DFT results

When CaTiPt$_{2}$Ga [I-4m2] is calculated with HSE06, the density of states N(E) averaged over approximately E$_{F}$ ± 0.2 eV is 0.665 states/eV per atom.
We ran vdW-DF-cx on ZrAgZn$_{2}$ [P4/mmm] and found that its density of states N(E) averaged over approximately E$_{F}$ ± 0.2 eV is 0.730 states/eV per atom.
When Ta3In [Cmmm] is calculated with PBEsol, the density of states N(E) averaged over approximately E$_{F}$ ± 0.2 eV is 0.896 states/eV per atom, the ⟨v$_{F}$⟩ is 4.218 10⁵ m/s, the ħω_p (directional average) is 5.354 eV, the orientationally averaged ρλ figure of merit is 8.935 10⁻¹⁶ Ω m² and the ΔE relative to P4/mmm is 43.32 meV atom⁻¹.
When SrPt$_{2}$Au$_{3}$ [P6/mmm] is calculated with LDA, the density of states N(E) averaged over approximately E$_{F}$ ± 0.2 eV is 0.449 states/eV per atom.
We ran optB88-vdW on NbCrN [P4/nmm] and found that its density of states N(E) averaged over approximately E$_{F}$ ± 0.2 eV is 0.402 states/eV per atom.
When CaCrMnP$_{2}$ [I-4m2] (+3% biaxial strain in the (100) plane, other dimensions held) is calculated with SCAN+rVV10, the density of states N(E) averaged over approximately E$_{F}$ ± 0.2 eV is 0.498 states/eV per atom, the spin polarisation near the Fermi level is -32.03 % and the maximum spin magnetic moment on a single atom is 2.172 μ_B.
When Pd3In [Pm-3m] is calculated with PBEsol+SOC, the density of states N(E) averaged over approximately E$_{F}$ ± 0.2 eV is 0.810 states/eV per atom.
When TiCrNiAl [F-43m] is calculated with PBEsol, the density of states N(E) averaged over approximately E$_{F}$ ± 0.2 eV is 1.470 states/eV per atom, the ⟨v$_{F}$⟩ is 1.261 10⁵ m/s, the spin polarisation near the Fermi level is -78.77 % and the maximum spin magnetic moment on a single atom is 1.026 μ_B.
We ran MS2 on zinc blende CuO (+2.4% uniaxial strain along [110]) and found that its density of states N(E) averaged over approximately E$_{F}$ ± 0.2 eV is 1.146 states/eV per atom and its ⟨v$_{F}$⟩ is 2.830 10⁵ m/s.
When Ti$_{3}$S$_{4}$Te$_{2}$ [P3m1] is calculated with rVV10, the density of states N(E) averaged over approximately E$_{F}$ ± 0.2 eV is 0.441 states/eV per atom, the shear modulus (VRH average) is 21.56 GPa, the VRH Young's modulus is 54.26 GPa, the C$_{11}$ is 105.2 GPa, the C$_{12}$ is 27.94 GPa and the C$_{13}$ is 13.99 GPa.
When YScZnAg [F-43m] is calculated with r2SCAN, the density of states N(E) averaged over approximately E$_{F}$ ± 0.2 eV is 0.730 states/eV per atom, the ⟨v$_{F}$⟩ is 4.395 10⁵ m/s, the ħω_p (directional average) is 4.677 eV and the orientationally averaged ρλ figure of merit is 11.47 10⁻¹⁶ Ω m².
We ran WC on Cr$_{2}$Mn [Cmcm] (-1.6% biaxial strain in the (010) plane) and found that its density of states N(E) averaged over approximately E$_{F}$ ± 0.2 eV is 1.222 states/eV per atom.
When NiMoO$_{3}$ [R-3] (+2% biaxial strain in the (0001) plane) is calculated with r2SCAN+rVV10, the density of states N(E) averaged over approximately E$_{F}$ ± 0.2 eV is 0.360 states/eV per atom, the spin polarisation near the Fermi level is 57.79 %, the maximum spin magnetic moment on a single atom is 1.494 μ_B, the energy difference ΔE with respect to the unstrained lattice is 7.582 meV atom⁻¹ and the mean biaxial stress (tension positive) is 5.570 GPa.
When Sn3Se4Te2 [P-3m1] (-0.8% uniaxial strain along [11-20]) is calculated with r2SCAN+D3(BJ)+SOC, the density of states N(E) averaged over approximately E$_{F}$ ± 0.2 eV is 0.159 states/eV per atom.
We ran TM on PdPtH$_{6}$ [R-3] (-0.8% biaxial strain in the (10-10) plane) and found that its density of states N(E) averaged over approximately E$_{F}$ ± 0.2 eV is 0.148 states/eV per atom, its energy difference ΔE with respect to the unstrained lattice is 0.171 meV atom⁻¹ and its mean biaxial stress (tension positive) is -0.491 GPa.
When Ti2Ta [Cmcm] (on the lattice of Ti2V) is calculated with OFR2, the density of states N(E) averaged over approximately E$_{F}$ ± 0.2 eV is 1.089 states/eV per atom.
When B2 NiAl [Pm-3m] is calculated with PBEsol, the density of states N(E) averaged over approximately E$_{F}$ ± 0.2 eV is 0.412 states/eV per atom and the ⟨v$_{F}$⟩ is 7.036 10⁵ m/s.
We ran rVV10 on HgRhNiIn [F-43m] and found that its density of states N(E) averaged over approximately E$_{F}$ ± 0.2 eV is 0.675 states/eV per atom and its ⟨v$_{F}$⟩ is 4.338 10⁵ m/s.
When antiperovskite Sc$_{3}$InN [Pm-3m] is calculated with AM05+U, the density of states N(E) averaged over approximately E$_{F}$ ± 0.2 eV is 0.466 states/eV per atom.
We ran vdW-DF3-opt1 on HfZrAsP [P6$_{3}$mc] and found that its density of states N(E) averaged over approximately E$_{F}$ ± 0.2 eV is 0.259 states/eV per atom.
When TaAu$_{3}$ [P-6m2] is calculated with HSE06, the density of states N(E) averaged over approximately E$_{F}$ ± 0.2 eV is 0.352 states/eV per atom and the ⟨v$_{F}$⟩ is 7.412 10⁵ m/s.
We ran r2SCAN+SOC on Zr$_{3}$S$_{5}$Te [P3m1] (+3% uniaxial strain along [11-20], other dimensions held) and found that its density of states N(E) averaged over approximately E$_{F}$ ± 0.2 eV is 0.192 states/eV per atom.
When MgAgCu2 [P4/mmm] is calculated with HSE06, the density of states N(E) averaged over approximately E$_{F}$ ± 0.2 eV is 0.235 states/eV per atom and the ⟨v$_{F}$⟩ is 13.39 10⁵ m/s.
When Ru$_{3}$P$_{2}$ [P-3m1] is calculated with MS0, the density of states N(E) averaged over approximately E$_{F}$ ± 0.2 eV is 0.489 states/eV per atom.